DFT results

The ligand transfer F* + AlH(CH3)2 → H* + AlF(CH3)2, which hands H to a top Hf atom (originally bonded to 6 F) on (100) HfF₄ (in-plane supercell area: 1.52 nm2) was studied in r2SCAN+rVV10, where its r(H-Hf) at the TS, bond formed equals 1.86 angstrom, its r(Al-F) at the TS, bond formed equals 1.78 angstrom, its r(Al-H) at the TS, bond broken equals 2.50 angstrom, its r(F-Hf) at the TS, bond broken equals 2.12 angstrom and its lower bound on the barrier's imaginary frequency along the reaction coordinate at the transition state equals 132 cm^-1.